DFT results

crystal, symmetry, case, theory, remark, result
scandium indium nitride Sc6InN7, C2/m, "neutral N vacancy (site 2 of 4), 28-atom supercell, referenced to the pure elements", r2SCAN, doubtful: it includes the strain energy of another functional's geometry, E_form 2.81 eV
Zn2HfSnO6, R3, -, PBEsol, -, B_0 185 GPa